Calculated properties

According to DFT-PBEsol, rhombohedral InAuS2 (space group R-3m, #166) (remark: doubtful) has a m_h* (harmonic average over directions) of 0.594 mₑ.
According to DFT (r2SCAN), BaAgAuF6 (space group C2) has a formation energy from the elements of -2.18 eV atom⁻¹.
At the hybrid DFT (HSE06) level, tetragonal RuNbZr (space group I4mm, #107) shows a formation energy from the elements of -0.46 eV atom⁻¹.
According to DFT (r2SCAN), rhombohedral SnPb3O6 (space group R-3, #148) has a formation energy from the elements of -1.30 eV atom⁻¹.
At the r²SCAN+D3(BJ)-ATM level, tetragonal ordered CaSe0.8Te0.2 (space group I4/m, #87) (-2% biaxial strain in the (001) plane) shows a static dielectric constant κ of 10.9.
According to hybrid DFT (HSE06), ZnInGaTe3S (space group P1) has a highest Γ-point phonon frequency of the simulation cell of 308.1 cm⁻¹ and an excess enthalpy over a mechanical mixture of I-4 ZnInGaTe4 and I-4 ZnInGaS4 of 24.29 meV/atom.
According to DFT-PBEsol, CuScTe2 (space group I-42d) has a Debye temperature derived from elastic moduli of 122.9 K.
According to PET-OMAD-S (machine-learned potential), Ca3Y2LuRh6 (space group Cmmm) has a S-wave velocity of the polycrystalline material of 2.098 km s⁻¹ and a Debye temperature derived from elastic moduli of 261.9 K.